Calculated properties

In1 Zn3 in No. 139; PET-OMat-S (machine-learned potential); V/N 18.1 Å³/atom
I6 Pb1 Rb2 Sn1 in No. 123; PET-MAD-S 1.6 (machine-learned potential); V/N 49.2 Å³/atom
Ni3 Pt1 Si2 Ti2 in No. 6, +1.2% uniaxial strain along [001]; DFT-PBEsol; V/N 12.8 Å³/atom
Cd2 Te3 Zn1 in No. 36; SevenNet-0 (machine-learned potential); V/N 34.0 Å³/atom
Cd3Se2Te in P-3m1; PBE+D3(BJ); V/N 24.5 Å³/atom
Al1 As4 Ga3 in No. 25; GFN1-xTB (tight binding); V/N 23.4 Å³/atom
Al1 As1 B1 N1 in No. 25; DFT-PBEsol; V/N 12.2 Å³/atom
Ge3 Hf1 O8 in No. 71, -0.75% uniaxial strain along [010]; DFT-PBEsol; V/N 10.2 Å³/atom